Calculated properties

Within PET-OMat-S (machine-learned potential), GaHg2LiTe4 in I-42m is found to have a shear modulus (Hill average) of 13.58 GPa, a Young's modulus (Hill average) of 35.29 GPa, an elastic constant C11 of 41.17 GPa, an elastic constant C12 of 23.07 GPa, an elastic constant C13 of 24.02 GPa and an elastic constant C33 of 39.20 GPa.
Zr2CoSi3 in P63/mmc was studied in GGA-PBEsol, where its volume equals 14.3 Å³/atom.
Ni3Au4 in I4/mmm (spins ferromagnetic) was studied in r²SCAN, where its density of states within about 0.4 eV of the Fermi level equals 0.899 states/eV per atom, its spin polarisation near the Fermi level equals -24.81 % and its largest spin moment on one atom equals 0.669 μB.
1T-zirconium ditelluride (under uniaxial strain of +1% in the [11-20] direction) was studied in r2SCAN+D3(BJ), where its volume equals 30.9 Å³/atom.
Within mBJ, O6Si3Sn in R-3 is found to have a hole mass (harmonic mean over directions) of 0.578 m_e.
B2BaGa2S7 in R32 was studied in GGA-PBEsol, where its electron effective mass equals 0.73 m_e.
MnNi7 in P-6m2 was studied in PET-OMat-S (machine-learned potential), where its formation energy equals -0.04 eV/atom.
Al5Co4Hf in P4/mmm was studied in LAK (remark: doubtful: it includes the strain energy of another functional's geometry), where its formation energy equals -0.39 eV/atom.
Fe2Ge4SeTe5 in C2/m was studied in SevenNet-0 (machine-learned potential) (remark: without LO-TO splitting), where its highest zone-center phonon equals 198 cm-1.
Within HSE, Hf4TiV in Amm2 (remark: doubtful: it includes the strain energy of another functional's geometry) is found to have a formation energy of 0.02 eV/atom.
Within r²SCAN, Co8TaW3 in P-4m2 is found to have a density of states within about 0.4 eV of the Fermi level of 1.040 states/eV per atom, a spin polarisation near the Fermi level of -22.56 % and a largest spin moment on one atom of 1.856 μB.
Within PET-MAD-S 1.6 (machine-learned potential), GaPdY in P-62m is found to have a lowest optical phonon at the zone centre (negative if imaginary) of 86.42 cm⁻¹.
Within B3LYP, Mg2GeO4 in I-42d (on the lattice of Mg2SiO4) is found to have a calculated band gap of 5.86 eV. As measured, Mg2GeO4 (spinel, Fd-3m) has an optical gap of 5.1 eV (film, spectroscopic ellipsometry).
Within r2SCAN-L, Ni4RhTa in F-43m (-2% isotropic strain within the (111) plane) is found to have a calculated band gap of 0.00 eV.
Within HSE, Ca3MoO6 in C2/m (remark: doubtful) is found to have a hole mass (harmonic mean over directions) of 5.832 m_e.
Within r²SCAN, Nb5WC3N3 in P3m1 (-2.25% biaxial strain in the (10-10) plane) is found to have a lattice constant c of 16.82 Å, a density of 9.404 g/cm³, a mean distance to the nearest neighbour of 2.182 Å, a shortest distance from W to its first shell of neighbours of 2.149 Å, a longest distance from W to its first shell of neighbours of 2.215 Å and a strain normal to the (10-10) plane of 1.477 %.
Within GGA-PBEsol, AlAsGa6P6 in R3m is found to have an electron effective mass of 0.35 m_e.
As4Fe6Mg in P-6m2 was studied in r²SCAN, where its magnetic moment equals 1.09 μB/atom.
Co2FePd in P4/nmm was studied in PET-OMat-S (machine-learned potential), where its shear modulus (Hill average) equals 65.42 GPa, its Young's modulus (Hill average) equals 174.1 GPa, its elastic constant C11 equals 225.1 GPa, its elastic constant C12 equals 131.7 GPa, its elastic constant C13 equals 154.9 GPa and its elastic constant C33 equals 208.7 GPa.
C13H12Cl2N2OZn in P-1 (under 2 GPa) was studied in r2SCAN+D3(BJ), where its calculated smallest direct gap equals 2.247 eV.
Within TASK, AsKZn in P63/mmc is found to have a calculated smallest direct gap of 1.585 eV.
CdInPS in R3m was studied in GGA-PBEsol, where its volume equals 25.1 Å³/atom.
Within GW (G0W0 from r2SCAN), a two-dimensional crystal of B3GaN2P2 (in-plane uniaxial ε = +2%, ⊥ shortest lattice translation, other dimensions kept constant) is found to have a calculated band gap of 3.32 eV.
Hf2Mo3Nb in R-3m (+1% isotropic strain within the (0001) plane) was studied in PBEsol+D3(BJ), where its density of states within about 0.2 eV of the Fermi level equals 0.584 states/eV per atom, its energy relative to the unstrained cell equals 3.652 meV/atom and its mean in-plane stress, positive in tension equals 3.329 GPa.